Ge2As2Te5 (space group P-3m1), +1.5% uniaxial strain along [0001], other dimensions held | rev-vdW-DF2 | ΔE vs. the undeformed cell: 0.820 meV/atom | applied uniaxial stress (σ > 0 for tension): 0.635 GPa
Zr3IrCoNiAl3 (space group P-6), +3.6% biaxial strain in the (0001) plane, other dimensions held | MS0 | DOS within ~0.2 eV of EF: 0.527 states/eV per atom
RbYO2 (space group R-3m) | PBEsol | static k value: 15.3
TiAl7 (space group Fm-3m), +1% biaxial strain in the (001) plane | HSE06 | volume: 16.1 Å³/atom
MnFe3PdPt5 (space group Pmm2) | PBEsol (remark: not the ground state) | wavenumber of the lowest-lying optical phonon at the Brillouin zone centre (negative if imaginary): 43.42 cm^-1
cubic titanium trialuminide, -1.5% biaxial strain in the (001) plane | WC | DOS within ~0.2 eV of EF: 0.581 states/eV per atom | ⟨vF⟩: 5.214 10⁵ m/s | ΔE vs. the undeformed cell: 5.105 meV/atom | mean in-plane stress σ∥ (positive = tensile): -3.611 GPa
RbAgC2N2 (space group R-3m) | TASK | effective mass of electrons: 1.10 m_0
CsNa2As (space group Fm-3m) | PBEsol | calculated E_gap: 0.58 eV
Co2NiIr2Al5 (space group P1), P1 order | HSE06 (remark: doubtful: a missing or small moment may come from starting with too little spin, or none) | DOS within ~0.4 eV of EF: 0.255 states/eV per atom
Nb2VSi2 (space group P4/mbm) | PET-OMat-S (machine-learned potential) | wavenumber of the lowest-lying optical phonon at the Brillouin zone centre (negative if imaginary): 107.1 cm^-1
Hf2Fe7 (space group C2/m), +3.38% shear strain between [100] and [010] | PBEsol+DMFT | calculated E_gap: 0.00 eV
CaPtAl2 (space group Cmcm) | PBEsol | DOS within ~0.2 eV of EF: 0.408 states/eV per atom
Mg3Y3RhCuZn (space group P-62c) | PET-OMat-S (machine-learned potential) | shear sound speed (polycrystalline): 2.210 km/s | elastic Debye temperature θD: 264.8 K
antimony selenobromide (space group P63mc) | GW (G₀W₀@LDA) | calculated smallest direct gap: 1.357 eV
Ta5Ag3 (space group C2/m), +0.8% biaxial strain in the (010) plane | PBEsol | volume: 17.5 Å³/atom
YBrClI (space group P-1), -0.5% uniaxial strain along [010] | r²SCAN+D3(BJ) | volume: 30.5 Å³/atom